{"compound": "tetragonal AgCuAl2Te4 (100)", "space_group": "I-42m", "system": "thickness t = 12.1 Å", "method": "PBEsol", "electron affinity [eV]": 4.6}
{"compound": "Cs2KI3", "space_group": "P-3m1", "system": "(10-10) surface, 13.6 Å film", "method": "HSE06", "electron affinity [eV]": 2.0}
{"compound": "CaAg2SiSe4", "space_group": "I222", "system": "(100) surface, 14.1 Å film", "method": "HISS", "electron affinity [eV]": 4.3}
{"compound": "orthorhombic ZnVO3 (100)", "space_group": "Pnma", "system": "thickness t = 10.2 Å", "method": "r2SCAN", "electron affinity [eV]": 4.7}
{"compound": "monoclinic CoAsO4", "space_group": "C2/m", "system": "two-dimensional structure, 2-layer slab", "method": "TASK", "electron affinity [eV]": 5.7}
{"compound": "MgTe", "space_group": "R-3m", "system": "sheet, 1 layer", "method": "LDA", "electron affinity [eV]": 3.3}
{"compound": "orthorhombic CsOsNO3 (010)", "space_group": "Pnma", "system": "thickness t = 7.3 Å", "method": "r2SCAN", "electron affinity [eV]": 3.8}
{"compound": "Ca4InSb", "space_group": "P4/mmm", "system": "(101) surface, 12.9 Å film", "method": "r2SCAN+SOC", "electron affinity [eV]": 2.3}
{"compound": "trigonal CsHgTlCl6 (11-20)", "space_group": "P312", "system": "thickness t = 3.4 Å", "method": "HSE06", "electron affinity [eV]": 3.7}
{"compound": "triclinic ZnAs2F12", "space_group": "P-1", "system": "two-dimensional structure, 2-layer slab", "method": "rVV10", "electron affinity [eV]": 6.9}
{"compound": "Ba4CaTe5", "system": "(11-20) film, about 10 Å thick ({110} on the underlying cubic axes)", "method": "r2SCAN", "electron affinity [eV]": 2.3}
{"compound": "LaYGeSe", "space_group": "R3m", "system": "(11-20) surface, 8.4 Å film", "method": "HSE06", "electron affinity [eV]": 3.4}
{"compound": "GeO", "space_group": "Pmn21", "system": "sheet, 1 layer", "method": "HISS", "electron affinity [eV]": 2.6}
{"compound": "tetragonal ordered Ga0.8Al0.2Sb (100)", "space_group": "I-4", "system": "thickness t = 14.5 Å", "method": "HSE06", "electron affinity [eV]": 4.0}
{"compound": "tetragonal BeCu2Br4 (100)", "space_group": "I-42m", "system": "thickness t = 14.0 Å", "method": "HSE06", "electron affinity [eV]": 3.1}
{"compound": "In2S2Se", "system": "two-dimensional structure", "method": "MS0", "electron affinity [eV]": 5.8}